crystal & case & theory & remark & relative electronic energy of the singlet (triplet = 0) [eV] \\
\hline
gaseous Ge(NH2)⁻ & triplet, anion of: amidogermanium & ωB97M-V//ωB97X-D3(BJ) & the singlet is spin-contaminated, so the true gap is probably about twice this & 0.14 \\